Computed values

WGeSi [I4mm]
functional: DFT (LDA)
near-Fermi-level density of states (DOS, window half-width ≈ 0.2 eV): 0.169 states/eV per atom
average Fermi velocity: 4.900 10⁵ m/s

silver subfluoride (Ag₂F)
functional: r²SCAN+SOC
near-Fermi-level density of states (DOS, window half-width ≈ 0.2 eV): 0.116 states/eV per atom

Ag [Fm-3m], (001) surface, 6.1 Å film
functional: SCC-DFTB (tight binding)
near-Fermi-level density of states (DOS, window half-width ≈ 0.2 eV): 0.376 states/eV per atom

Ni₂B [I4/mcm], (101)-oriented surface, 8.0-Å-thick slab
functional: WC
near-Fermi-level density of states (DOS, window half-width ≈ 0.2 eV): 0.617 states/eV per atom